Computed values

triclinic TiLi₂Cs₂O₄ (space group P-1), As substitutional on O (site 2 of 4), substituted fraction x = 1/16 by GGA-PBEsol -> net μ_spin per cell 1 μB, highest spin magnetic moment among all atomic sites 0.424 μB
monoclinic VNbO₅ (space group C2/m), Ti substitutional on Nb, substituted fraction x = 1/6 by r²SCAN+D3(BJ) -> average bond length at the dopant site (6 nearest neighbors) 1.978 Å, lattice volume change on a per-atom basis -0.099 %
tetragonal SnMgK₂Te₄ (space group I-42m) by PET-OMat-S+D3(BJ) (machine-learned potential) -> ΔE_f -0.77 eV atom⁻¹
tetragonal Ga₂Zr₂Ti (space group P4/mbm) by HSE06 hybrid DFT -> average volume per atom 19.0 Å³/atom
orthorhombic CoSc₂P (space group Amm2) by GGA-PBEsol -> electronic DOS in a window of about ±0.4 eV centered on the Fermi energy 0.709 states/eV per atom, Hill shear modulus 62.67 GPa, Hill Young's modulus E_H 159.6 GPa, ν_H 0.273, longitudinal wave velocity of the polycrystalline aggregate 6.558 km/s, polycrystalline shear wave velocity 3.663 km/s
WPt3Cu2 (space group P4/mmm) by DFT-LDA -> electronic DOS in a window of about ±0.4 eV centered on the Fermi energy 0.625 states/eV per atom
tetragonal Mg₂SrBaSi₂ (space group P4mm), neutral Mg-on-Ba antisite defect, simulation box of 24 atoms by GGA-PBEsol -> electronic DOS in a window of about ±0.4 eV centered on the Fermi energy 0.198 states/eV per atom
InAl3P2Sb2 (space group R3m), (11-20) surface, 6.3 Å film by PET-MAD-S 1.6 (machine-learned potential) -> E_surf 0.68 J/m²
triclinic AlGaAs₂ (space group P1) by r2SCAN meta-GGA -> unit-cell parameter a 4.014 Å, cell parameter along the b axis 6.945 Å, c 10.61 Å
orthorhombic NiNbTa (space group Fmmm) by r2SCAN meta-GGA -> electronic DOS in a window of about ±0.4 eV centered on the Fermi energy 0.914 states/eV per atom
tetragonal CdRb₂F₂Cl₂(100) (space group I4/mmm), slab thickness = 4.6 Å by DFT-LDA (remark: doubtful: it includes the strain energy of another functional's geometry) -> E_surf 0.39 J/m²
tetragonal Mo₄VSi₃(101) (space group I4/mcm), slab thickness = 4.3 Å by r2SCAN meta-GGA -> ⟨d_NN⟩ 2.460 Å, height difference between the highest and lowest nuclei in the film 2.789 Å, shortest nearest-neighbor distance 2.355 Å
monoclinic Sc₂SrTe₄ (space group P2₁/m), Ag substitutional on Sr, substituted fraction x = 1/4 by r2SCAN meta-GGA -> substitution energy 4.47 eV
Mg2Y2Rh4SnSi3 (space group Cm) by PET-OMat-S (machine-learned potential) -> polycrystalline shear wave velocity 2.859 km/s, Debye temperature from elastic constants 363.3 K
tetragonal CuAuSrGe₂(100) (space group I-4m2), slab thickness = 10.9 Å by r²SCAN+SOC -> E_surf 0.96 J/m²
trigonal FeTaTe₂ (space group P3m1) by r²SCAN+D3(BJ) -> electronic DOS in a window of about ±0.2 eV centered on the Fermi energy 0.207 states/eV per atom, avg. Fermi velocity v_F 2.100 10⁵ m/s, near-E_F spin polarization -80.34 %, highest spin magnetic moment among all atomic sites 1.414 μB